First-principles data

Q: What does r²SCAN+rVV10 give for trigonal Mg4Nb2O9(0001) with a cubic Mo(111) overlayer (remark: this method failed a lab check: work of separation)?
A: The work of separation is 1.43 J/m2.

Q: What does HSE06 hybrid DFT give for Cd1 Ge1 In3 N5 (C2221)?
A: The computed direct gap Eg^dir is 0.95 eV and the computed energy gap including spin-orbit interaction is 0.95 eV.

Q: What does r²SCAN+rVV10 give for Im-3m Mo(110) on Pnma YF3(010)?
A: The shortest distance across the interface is 2.25 Å and the potential step due to the interface dipole is 0.975 eV.

Q: What does r²SCAN+rVV10 give for hexagonal WSe2(0001) with a tetragonal LuPO4(100) overlayer?
A: The work of separation is 0.362 J/m2, the shortest distance across the interface is 3.06 Å and the potential step due to the interface dipole is 0.192 eV.

Q: What does r²SCAN+rVV10 with HSE06 band edges give for a film of cubic Al(100) on orthorhombic SrZrO3(001), lattice match 4 (remark: this method failed a lab check: a barrier's change between two metals on one substrate)?
A: The electron injection barrier is 0.570 eV and the hole injection barrier is 4.73 eV.

Q: What does r²SCAN+rVV10 with HSE06 band edges give for a film of rhombohedral PtCoO2(01-12) on monoclinic BiO2(11-1) (remark: this method failed a lab check: a barrier's change between two metals on one substrate)?
A: The electron injection barrier is 0.195 eV and the hole injection barrier is 2.11 eV.

Q: What does r²SCAN+rVV10 give for cubic Ta(110) with a cubic CoSi2(111) overlayer?
A: The work of separation is 4.35 J/m2, the shortest distance across the interface is 2.45 Å and the contact potential difference V_CPD is 0.252 eV.

Task: estimate the r²SCAN+rVV10 result for cubic Nb3Ge(110) with a rhombohedral PtCoO2(0001) overlayer, lattice match 2.
Answer: work of separation 7.11 J/m2, shortest distance across the interface 2.53 Å and contact potential difference V_CPD 1.56 eV

Q: What does r²SCAN+rVV10 give for P63/mcm Sc5Si3(0001) on P63mc AlN(10-10)?
A: The shortest distance across the interface is 2.06 Å and the potential step due to the interface dipole is -0.864 eV.

Task: estimate the r²SCAN+rVV10 result for P42/mnm RuO2(101) on I41/a SrWO4(101).
Answer: shortest distance across the interface 2.32 Å and potential step due to the interface dipole 1.73 eV

Task: estimate the r2SCAN meta-GGA result for B1 Co1 Re2 Si2 Ta3 (P-62m).
Answer: in-plane strain for the best match to the ZnO(0001) substrate without symmetry breaking 1.7 %, minimal coincident interface area (MCIA) with ZnO(0001) at 2% tolerance 36 Å², epitaxial strain on ZnO(0001) (best simple symmetry-preserving lattice match) 1.7 % and ε_misfit on ZnO(0001) (best simple lattice match) 1.7 %

Q: What does r²SCAN+rVV10 with HSE06 band edges give for the cubic Si(110)/hexagonal AlN(11-20) heterojunction?
A: The valence band lineup (Si measured from AlN) is 2.91 eV and the conduction band lineup (Si measured from AlN) is -1.62 eV.
Measurements on the interface of Si with AlN find a valence band offset of 2.8 eV (in size, film, XPS) and a conduction band offset of 2.3 eV (AlN's edge is the higher, film, evaluated from XPS band alignment).

Task: estimate the r2SCAN meta-GGA result for InGaAs2(001) with a PdCoO2 overlayer.
Answer: energy per unit interface area -1.59 J/m2

Q: What does dielectric-dependent PBE0 give for amorphous TaYO4 on top of GaN (remark: a learned potential made the glass)?
A: The computed Eg (insulator) is 5.93 eV.

Task: estimate the HSE06 with spin–orbit coupling result for In0.125Al0.375Ga0.5N/AlN on AlN(0001) (remark: this method failed a lab check: barrier for holes).
Answer: valence band lineup (In0.125Al0.375Ga0.5N measured from AlN) 0.909 eV

Q: What does r²SCAN+rVV10 give for cubic RuGe(100) with a hexagonal Ho(10-11) overlayer (remark: this method failed a lab check: work of separation)?
A: The work of separation is 3.72 J/m2.

Task: estimate the r²SCAN+rVV10 result for R-3c AlF3(10-11) on P41212 SiO2(101), fit 4.
Answer: shortest distance across the interface 1.67 Å and potential step due to the interface dipole -0.244 eV

Q: What does r2SCAN meta-GGA give for β-ZrSi?
A: The bulk modulus K is 150 GPa.

Q: What does r²SCAN+rVV10 with HSE06 band edges give for Fm-3m KF(100) on P-3m1 La2O2S(01-11)?
A: The valence band lineup (KF measured from La2O2S) is -3.93 eV and the conduction band lineup (KF measured from La2O2S) is 0.387 eV.

Q: What does r2SCAN meta-GGA give for potassium in aluminum at 850 K?
A: The GB segregation free energy is -1.72 eV, the GB segregation energy at the energetically preferred site is -2.53 eV and the lattice volume expansion per solute atom is 22.2 Å3.

Q: What does r²SCAN+rVV10 give for cubic InSb(110) with a tetragonal SnO2(100) overlayer?
A: The work of separation is 0.944 J/m2, the shortest distance across the interface is 2.16 Å and the potential step due to the interface dipole is 1.44 eV.

Task: estimate the r²SCAN+rVV10 with HSE06 band edges result for Mo(110) in contact with InTaO4(010).
Answer: electron injection barrier 1.07 eV

Q: What does r²SCAN+rVV10 give for orthorhombic SrCaGe(001) with a trigonal MgI2(0001) overlayer?
A: The work of separation is 0.239 J/m2, the shortest distance across the interface is 3.31 Å and the potential step due to the interface dipole is 0.101 eV.

Q: What does r²SCAN+rVV10 give for trigonal Pr2O3(01-11) with a cubic Si(111) overlayer, lattice match 3?
A: The work of separation is 2.22 J/m2, the shortest distance across the interface is 1.69 Å and the potential step due to the interface dipole is 1.99 eV.